{"compound": "Y₂VPt₃", "space_group": "R-3m", "method": "HSE12s", "DOS near E_F (about ±0.2 eV) [states/eV per atom]": 0.400, "spin polarization around the Fermi energy [%]": 41.76, "max. atomic spin moment m_s [μ_B]": 2.468}
{"compound": "BaPb₂O₃", "space_group": "Imma", "method": "SevenNet-l3i5 (machine-learned potential)", "heat of formation [eV per atom]": -1.64}
{"compound": "BaCdOPo", "space_group": "P6₃mc", "method": "DFT (PBEsol)", "remark": "doubtful: two programs disagree under PBEsol", "ε(0)": 14.4}
{"compound": "La₄Te₂Se₂HF₃", "space_group": "Cm", "method": "DFT (PBEsol)", "remark": "doubtful", "direction-averaged optical dielectric constant": 7.939, "direction-averaged n(0)": 2.818}